Si [P6₃/mmc, No. 194], 1/3[1̄21̄0](101̄0) slip, glide between the more closely spaced pair of atomic layers, 1.11 Å apart by LDA on r²SCAN geometries (remark: not checked against measurements) → unstable stacking energy, atoms relaxed laterally as well as along the fault normal 2024 mJ/m²
α-Al₂O₃, Ge interstitial, at the lowest point of the migration energy curve by HSE06 hybrid DFT (remark: not checked against measurements) → lowest principal elastic dipole moment at charge 0 (positive sign: defect expands the lattice) 46.2 eV, P_2 (q = 0), elastic dipole tensor eigenvalue with P_1 ≤ P_2 ≤ P_3 (positive for expansion) 46.2 eV, largest principal value of the elastic dipole tensor in charge state 0 (positive for lattice expansion) 54.5 eV
W(110) (clean surface), C atom (in CH3Ga; bonded to 3 H and Ga) of reacted GaMe3 (split into CH3Ga (on W) and 2 × CH3 (on W)), adsorbate coverage of 0.88 per nm² by RPBE ΔSCF on r²SCAN+rVV10 geometries (remark: its lab check passed, but had no case like this; other products may be lower) → C 1s core-level binding energy relative to E_F (calibrated against one experimental peak) 283.71 eV
the gas-phase reaction Si(CH3)3(N(C(CH3)(NCH3))(CH3)) → Si(CH2)(CH3)(N(C(CH3)(NCH3))(CH3)) + CH4 by optB88-vdW//PBE0-D3(BJ) (remark: the same calculation in ωB97M-V missed its lab check on main-group barriers) → transition-state enthalpy relative to reactants at 298 K, one step 299.2 kJ mol⁻¹
monoclinic HfO2 [P21/c], interstitial Ru, charge +3, spin 1/2, about Ci symmetry, nucleus: Hf with 7 O at 2.03 to 2.28 Å and 1 Ru at 2.58 Å, 2.58 Å from the atom with the most spin, mean of 2 alike by HSE06 hybrid DFT (remark: hardly checked against measurements for such a metal; the isotropic part lacks core polarization) → Hf-177 isotropic HFCC -3.46 MHz, dipolar ¹⁷⁷Hf hyperfine coupling constant T (A∥ = a_iso + 2T) 0.19 MHz
Zn at the Cu/β-Si₃N₄ coincidence phase boundary, (111) plane of Cu against (0001) plane of β-Si₃N₄, solute on the most open Cu site, one per 0.50 nm², 9:1 cell match, 0° rotation, Si₃N₄ strain -0.3% and -0.3% by r2SCAN meta-GGA (remark: not checked against measurements; an idealized interface, with no sites tried inside the Si3N4) → segregation energy relative to a substitutional site in bulk Cu (negative = favorable segregation) -0.11 eV
gaseous W(PF3)2⁺, quartet, cation of: bis(trifluorophosphine)tungsten by r²SCAN-D4//ωB97X-D3(BJ) (remark: the doublet is spin-contaminated, so the true gap may differ much; a ground state's spin is unsure) → change in electronic energy from quartet to doublet 0.50 eV
gaseous GeMe2(OH)2⁺, doublet, cation of: dihydroxydimethylgermane by ωB97X-D3(BJ) → ∠O–Ge–O 110 °
aqueous equilibrium [LaF4(H2O)3]⁻ ⇌ [LaF4(OH)]²⁻ + 2 H2O + H⁺ by r²SCAN-D4/SMD//B3LYP-D4 with no outer waters and a literature proton hydration energy (remark: the same calculation in ωB97M-V/SMD missed its lab check; the method's mean absolute error on like measurements is 4.0 log units) → −log₁₀ K_a (T = 25 °C) 16.9
polar orthorhombic (Pca21) Hf0.5Zr0.5O2 with Ga on 6.25% of the cation sites and compensating vacancies on 1.56% of the O sites, clamped to the polar phase's (001) plane at -1% biaxial strain, in its own lowest orientation, one quasi-random Hf15Zr15Ga2O63 cell by r²SCAN+rVV10 (remark: not checked against measurements) → relative energy (polar Pca2_1 film = 0) 0.0 meV per formula unit
beta-Si₃N₄, substitutional Cr on the Si site, charge -1, spin 3/2, about Cs symmetry, nucleus: Cr with 4 N at 1.89 to 1.91 Å, part of the defect and with the most spin by DD-PBE0 on HSE06 geometries (remark: not checked against measurements; the sign means little, as η is near 1) → C_Q(⁵³Cr) 32.4 MHz
ZrO₂ (amorphous) contacted on both sides by TiN(001), O atom (bonded to 2 Zr at 1.99 to 2.16 Å and 1 Ti at 2.03 Å; 2.0 Å into the amorphous ZrO2 from the electrode's outer plane) in a stack by PBEsol ΔSCF on r²SCAN geometries (remark: atoms' shifts narrowly missed their lab check; one small model of the interface; the stack has a lower, rebuilt form; the shift's zero is unsure by a few tenths of an eV) → oxygen 1s binding energy minus its average over the amorphous ZrO₂ region 3 to 5.5 Å away from the metal -0.36 eV, initial-state part of the O 1s XPS chemical shift, measured from the mean peak position 3–5.5 Å away from the metal in the amorphous ZrO₂ -0.13 eV, final-state contribution to the O 1s core-level shift relative to the mean line in amorphous ZrO₂ 3 to 5.5 Å from the metal -0.23 eV